First-principles data

Rb4BeAsP in Cm; PET-MAD-S 1.6 (machine-learned potential); shear modulus (Hill average) 6.12 GPa; Young's modulus (Hill average) 16.34 GPa; highest zone-centre vibration of the computed cell 818.0 cm⁻¹; energy relative to the R3m order -0.545 meV/atom; Poisson's ratio (Hill average) 0.335; longitudinal speed of sound in a polycrystal 2.899 km/s
zinc vanadium selenide ZnV2Se4 in C2/m; PET-OMat-S (machine-learned potential); shear modulus (Hill average) 25.28 GPa; Young's modulus (Hill average) 66.14 GPa; Poisson's ratio (Hill average) 0.308; longitudinal speed of sound in a polycrystal 3.883 km/s; transverse speed of sound in a polycrystal 2.044 km/s; elastic Debye temperature 255.2 K
intermetallic CoCu8 in I4/mmm; EAM (force field); shear modulus (Hill average) 50.85 GPa; Young's modulus (Hill average) 135.4 GPa; elastic constant C11 222.6 GPa; elastic constant C12 63.01 GPa; elastic constant C13 116.8 GPa; elastic constant C33 168.9 GPa
strontium cobalt copper antimonide Sr2Co4CuSb3 in P-4m2; SevenNet-l3i5 (machine-learned potential); shear modulus (Hill average) 23.43 GPa; Young's modulus (Hill average) 63.65 GPa; elastic constant C11 117.1 GPa; elastic constant C12 31.60 GPa; elastic constant C13 70.00 GPa; elastic constant C33 104.6 GPa
intermetallic V7Rh6 in R-3m; SevenNet-0 (machine-learned potential); shear modulus (Hill average) 64.50 GPa; Young's modulus (Hill average) 176.9 GPa; elastic constant C11 356.9 GPa; elastic constant C12 198.3 GPa; elastic constant C13 141.8 GPa; elastic constant C33 379.8 GPa
intermetallic PtAu8 in I4/mmm; PET-OMAD-S (machine-learned potential); shear modulus (Hill average) 23.03 GPa; Young's modulus (Hill average) 66.19 GPa; elastic constant C11 211.7 GPa; elastic constant C12 149.4 GPa; elastic constant C13 164.4 GPa; elastic constant C33 195.2 GPa
intermetallic Ru5Ni3 in Cmmm; SevenNet-0 (machine-learned potential); shear modulus (Hill average) 35.06 GPa; Young's modulus (Hill average) 100.5 GPa; Poisson's ratio (Hill average) 0.433; longitudinal speed of sound in a polycrystal 5.204 km/s; transverse speed of sound in a polycrystal 1.784 km/s; elastic Debye temperature 257.9 K
Sr3SnGe5P6 in Cm; PET-OMat-S (machine-learned potential); shear modulus (Hill average) 30.77 GPa; Young's modulus (Hill average) 74.74 GPa; Poisson's ratio (Hill average) 0.214; longitudinal speed of sound in a polycrystal 4.396 km/s; transverse speed of sound in a polycrystal 2.650 km/s; elastic Debye temperature 304.5 K
zirconium palladium antimonide ZrPd2Sb in P63/mmc, lattice parameters set to ZrNi2Sb values; PET-OMat-S (machine-learned potential); shear modulus (Hill average) 64.28 GPa; Young's modulus (Hill average) 179.9 GPa; elastic constant C11 405.9 GPa; elastic constant C12 331.9 GPa; elastic constant C13 217.8 GPa; elastic constant C33 372.2 GPa
ruthenium palladium antimonide RuPdSb in F-43m; PET-OMat-S (machine-learned potential); shear modulus (Hill average) 44.98 GPa; Young's modulus (Hill average) 122.6 GPa; elastic constant C11 213.9 GPa; elastic constant C12 116.1 GPa; elastic constant C44 42.52 GPa; Poisson's ratio (Hill average) 0.363
intermetallic TiOsFeAl in F-43m; PET-OMat-S (machine-learned potential); shear modulus (Hill average) 94.96 GPa; Young's modulus (Hill average) 246.1 GPa; elastic constant C11 297.1 GPa; elastic constant C12 152.4 GPa; elastic constant C44 113.9 GPa; Poisson's ratio (Hill average) 0.296
SbBPAs in R3m; PET-OMAD-S (machine-learned potential); shear modulus (Hill average) 27.09 GPa; Young's modulus (Hill average) 71.47 GPa; elastic constant C11 182.5 GPa; elastic constant C12 80.41 GPa; elastic constant C13 10.96 GPa; elastic constant C33 89.50 GPa
CsSnI2Br perovskite in P4/mmm; DFT-PBEsol; shear modulus (Hill average) 8.88 GPa; Young's modulus (Hill average) 23.13 GPa; highest zone-centre vibration of the computed cell 74.25 cm⁻¹; Poisson's ratio (Hill average) 0.302; longitudinal speed of sound in a polycrystal 2.652 km/s; transverse speed of sound in a polycrystal 1.413 km/s
ZnGa2GeO6 in P-3m1; BEEF-vdW; shear modulus (Hill average) 35.12 GPa; Young's modulus (Hill average) 88.86 GPa; elastic constant C11 229.3 GPa; elastic constant C12 97.36 GPa; elastic constant C13 16.53 GPa; elastic constant C33 46.12 GPa
Ti2CrIr2NiGa2 in P-4m2; PET-OMat-S (machine-learned potential); shear modulus (Hill average) 59.35 GPa; Young's modulus (Hill average) 161.2 GPa; elastic constant C11 303.6 GPa; elastic constant C12 88.70 GPa; elastic constant C13 173.3 GPa; elastic constant C33 230.0 GPa
intermetallic TaNi2Al5 in I4/mmm, pressure: 6 GPa; PET-OMAD-S (machine-learned potential); shear modulus (Hill average) 77.90 GPa; Young's modulus (Hill average) 201.9 GPa; elastic constant C11 266.6 GPa; elastic constant C12 87.02 GPa; elastic constant C13 144.5 GPa; elastic constant C33 196.9 GPa
Ga5P3Se3 in Pmm2; PET-MAD-S 1.6 (machine-learned potential); shear modulus (Hill average) 34.76 GPa; Young's modulus (Hill average) 86.15 GPa; Poisson's ratio (Hill average) 0.239; longitudinal speed of sound in a polycrystal 4.705 km/s; transverse speed of sound in a polycrystal 2.755 km/s; elastic Debye temperature 322.8 K
intermetallic BaPb in P-1; SevenNet-0 (machine-learned potential); shear modulus (Hill average) 8.57 GPa; Young's modulus (Hill average) 22.61 GPa; Poisson's ratio (Hill average) 0.319; longitudinal speed of sound in a polycrystal 2.154 km/s; transverse speed of sound in a polycrystal 1.110 km/s; elastic Debye temperature 107.2 K
intermetallic LaPtPdIn in P63mc; MACE-MPA-0 (machine-learned potential); shear modulus (Hill average) 31.92 GPa; Young's modulus (Hill average) 83.57 GPa; elastic constant C11 128.8 GPa; elastic constant C12 64.80 GPa; elastic constant C13 44.46 GPa; elastic constant C33 102.2 GPa
intermetallic MgNbFeAl in F-43m; DFT-PBEsol; shear modulus (Hill average) 64.17 GPa; Young's modulus (Hill average) 168.4 GPa; elastic constant C11 210.0 GPa; elastic constant C12 119.2 GPa; elastic constant C44 80.90 GPa
NaMgSbI6 in P312; DFT-PBEsol; shear modulus (Hill average) 6.45 GPa; Young's modulus (Hill average) 16.97 GPa; elastic constant C11 29.77 GPa; elastic constant C12 14.00 GPa; elastic constant C13 9.16 GPa
lead zinc selenide Pb3ZnSe4 in R-3m; GFN1-xTB (tight binding); shear modulus (Hill average) 18.50 GPa; Young's modulus (Hill average) 51.32 GPa; elastic constant C11 96.06 GPa; elastic constant C12 64.26 GPa; elastic constant C13 64.02 GPa; elastic constant C33 107.1 GPa
barium silver hafnium sulfide Ba2Ag2HfS5 in C2/m; DFT-PBEsol; shear modulus (Hill average) 29.33 GPa; Young's modulus (Hill average) 76.83 GPa; Poisson's ratio (Hill average) 0.310; longitudinal speed of sound in a polycrystal 4.206 km/s; transverse speed of sound in a polycrystal 2.208 km/s
barium tin sulfide BaSn3S4 in Cmmm, lattice parameters set to BaPb3S4 values; PET-OMat-S (machine-learned potential); shear modulus (Hill average) 23.00 GPa; Young's modulus (Hill average) 58.04 GPa; Poisson's ratio (Hill average) 0.262; longitudinal speed of sound in a polycrystal 3.983 km/s; transverse speed of sound in a polycrystal 2.262 km/s; elastic Debye temperature 244.5 K
intermetallic CaAu4In2Sn in R-3m; PET-OMat-S (machine-learned potential); shear modulus (Hill average) 7.54 GPa; Young's modulus (Hill average) 21.69 GPa; elastic constant C11 70.37 GPa; elastic constant C12 53.42 GPa; elastic constant C13 54.30 GPa; elastic constant C33 70.82 GPa
Ta2Pd3Pt3 in Pmmm; SevenNet-0 (machine-learned potential); shear modulus (Hill average) 51.82 GPa; Young's modulus (Hill average) 144.9 GPa; Poisson's ratio (Hill average) 0.398; longitudinal speed of sound in a polycrystal 4.285 km/s; transverse speed of sound in a polycrystal 1.765 km/s; elastic Debye temperature 237.0 K
silver gold phosphide AgAu5P in P4/mmm, lattice parameters set to MgAu5P values; PET-OMat-S (machine-learned potential); shear modulus (Hill average) 15.41 GPa; Young's modulus (Hill average) 44.18 GPa; elastic constant C11 128.4 GPa; elastic constant C12 102.5 GPa; elastic constant C13 101.2 GPa; elastic constant C33 133.8 GPa
vanadium nickel cobalt silicide V3NiCo4Si4 in Pm; PET-OMat-S (machine-learned potential); shear modulus (Hill average) 79.67 GPa; Young's modulus (Hill average) 210.3 GPa; Poisson's ratio (Hill average) 0.320; longitudinal speed of sound in a polycrystal 6.805 km/s; transverse speed of sound in a polycrystal 3.500 km/s; elastic Debye temperature 511.0 K
sodium palladium bromide Na2PdBr6 in R-3, lattice parameters set to Na2PdCl6 values; PET-MAD-S 1.6+D3(BJ) (machine-learned potential); shear modulus (Hill average) 16.08 GPa; Young's modulus (Hill average) 43.68 GPa; elastic constant C11 72.43 GPa; elastic constant C12 38.18 GPa; elastic constant C13 43.41 GPa; elastic constant C33 66.66 GPa
rosiaite-type nickel antimonate in P-31m; DFT-PBEsol; shear modulus (Hill average) 68.57 GPa; Young's modulus (Hill average) 178.1 GPa; elastic constant C11 306.9 GPa; elastic constant C12 148.6 GPa; elastic constant C13 82.52 GPa; elastic constant C33 171.8 GPa
As4SO7 in P-1; SevenNet-0+D3(BJ) (machine-learned potential); shear modulus (Hill average) 4.51 GPa; Young's modulus (Hill average) 11.81 GPa; Poisson's ratio (Hill average) 0.310
ZnSnBr6 in R-3; PET-MAD-S 1.6 (machine-learned potential); shear modulus (Hill average) 14.44 GPa; Young's modulus (Hill average) 37.21 GPa; elastic constant C11 44.27 GPa; elastic constant C12 15.23 GPa; elastic constant C13 21.26 GPa; elastic constant C33 67.17 GPa